At the BSE on r2SCAN level, NaHgF3 (space group R3c, no. 161) shows a linear dichroism in F K-edge XAS of 0.56 Mb and a BSE depth of the lowest-energy F K-edge XAS peak below the CBM of 0.7 eV.
According to BSE on r2SCAN, La2SeF4 (space group R-3m, no. 166) has a linear dichroism in F K-edge XAS of 0.49 Mb and a BSE depth of the lowest-energy F K-edge XAS peak below the CBM of 1.2 eV.
At the BSE on r2SCAN level, barium hexafluorostannate (BaSnF6) (space group R-3, no. 148) shows a linear dichroism in F K-edge XAS of 0.70 Mb and a BSE depth of the lowest-energy F K-edge XAS peak below the CBM of 3.1 eV.
At the BSE on r2SCAN level, Pr2CF2 (space group P-3m1, no. 164) shows a linear dichroism in F K-edge XAS of 0.59 Mb and a BSE depth of the lowest-energy F K-edge XAS peak below the CBM of -0.3 eV.
At the BSE on r2SCAN level, BaZnF4 (space group Cmc21) shows a linear dichroism in F K-edge XAS of 3.27 Mb and a BSE depth of the lowest-energy F K-edge XAS peak below the CBM of 0.9 eV.